Calculations on the removal of one surface atom as Cu(g) on S adsorbed on clean Cu(111), coverage 18.2 nm⁻² (surface area of 0.66 nm² per cell) with rev-vdW-DF2//r2SCAN+rVV10 (remark: not checked against measurements; a rebuilt layer, which a real surface needn't reach; an upper bound) yield a ΔE_rem (minimum over sites found, any ligands supplied by the surface) of 3.98 eV.

Calculations on the removal of one surface atom as SiF(g) on Si0.5Ge0.5(100), with OH on each dimer's Si and H on its Ge, on alternate sides of the row, after replacing 2.4 OH per nm² by F (surface area of 1.23 nm² per cell) with r2SCAN+rVV10 (remark: not checked against measurements; an upper bound; one random arrangement of the alloy) yield a ΔE_rem (minimum over sites found, any ligands supplied by the surface) of 5.72 eV.

With rev-vdW-DF2//r2SCAN+rVV10, we obtain for the removal of one surface atom as HfF4(g) on m-HfO2(-111), clean before modification, with 1.5 O nm⁻² converted to 2 F each (surface area of 1.31 nm² per cell) (remark: not checked against measurements; an upper bound) a ΔE_rem (minimum over sites found, any ligands supplied by the surface) of 7.16 eV.

With r2SCAN+rVV10, we obtain for the removal of one surface atom as AlF3(g) on fluorinated α-Al2O3(0001) with 15.3×10¹⁴ bridging F/cm², after adsorbing 4.4×10¹⁴ HF/cm² (surface area of 1.37 nm² per cell) (remark: not checked against measurements; a rebuilt layer, which a real surface needn't reach; an upper bound) a ΔE_rem (minimum over sites found, any ligands supplied by the surface) of 3.40 eV.

With r2SCAN+rVV10, we obtain for the removal of one surface atom as SiH(g) on H-covered Si(111) at 2.6 H atoms/nm², starting from the clean (2×2) reconstruction with adatoms and rest atoms (surface area of 1.53 nm² per cell) (remark: not checked against measurements; a rebuilt layer, which a real surface needn't reach; an upper bound) a ΔE_rem (minimum over sites found, any ligands supplied by the surface) of 5.12 eV.

Calculations on the removal of one surface atom as YCl3(g) on hydroxylated bixbyite Y2O3(111), with 3.1 bridging OH per nm², after replacing 2.1 OH per nm² by Cl (surface area of 1.94 nm² per cell) with r2SCAN+rVV10 (remark: not checked against measurements; an upper bound) yield a ΔE_rem (minimum over sites found, any ligands supplied by the surface) of 12.08 eV.

With r2SCAN+rVV10, we obtain for the removal of one surface atom as InF(g) on pristine InP(110) after adsorption of 0.7 HF/nm² (surface area of 1.47 nm² per cell) (remark: not checked against measurements; an upper bound) a ΔE_rem (minimum over sites found, any ligands supplied by the surface) of 2.82 eV.

With HSE06//r2SCAN+rVV10, we obtain for the removal of one surface atom as GeO(g) on initially bare Ge(100), with buckled dimers (p(2×2)), after adsorbing 1.6 O per nm² (1.28 nm² cell) (remark: not checked against measurements; a rebuilt layer, which a real surface needn't reach; an upper bound) a ΔE_rem (minimum over sites found, any ligands supplied by the surface) of 3.44 eV.

Calculations on the removal of one surface atom as Al(g) on N adsorbed on clean Al(110), coverage 13.3 nm⁻² (surface area of 0.90 nm² per cell) with RPBE//r2SCAN+rVV10 (remark: not checked against measurements; a rebuilt layer, which a real surface needn't reach; an upper bound) yield a ΔE_rem (minimum over sites found, any ligands supplied by the surface) of 3.14 eV.

With RPBE//r2SCAN+rVV10, we obtain for the removal of one surface atom as SiF4(g) on F-terminated α-cristobalite SiO2(101) surface (4.9 F/nm²) after replacement of 1.2 O atoms per nm² with 2 F each (surface area of 1.63 nm² per cell) (remark: not checked against measurements; an upper bound) a ΔE_rem (minimum over sites found, any ligands supplied by the surface) of 1.28 eV.

Calculations on the removal of one surface atom as Ru(g) on initially bare RuAl(110), after adsorbing 4.0 I per nm² (1.00 nm² cell) with r2SCAN+rVV10 (remark: not checked against measurements; an upper bound; r2SCAN+rVV10's magnetism here may be an artefact) yield a ΔE_rem (minimum over sites found, any ligands supplied by the surface) of 7.47 eV.

With RPBE//r2SCAN+rVV10, we obtain for the removal of one surface atom as H2O(g) on surface-hydroxylated (111)-oriented MgO with 13.1 OH/nm² in bridging positions, modified by adsorption of 4.4 HF/nm² (surface area of 0.92 nm² per cell) (remark: not checked against measurements; a rebuilt layer, which a real surface needn't reach; an upper bound) a ΔE_rem (minimum over sites found, any ligands supplied by the surface) of 0.43 eV.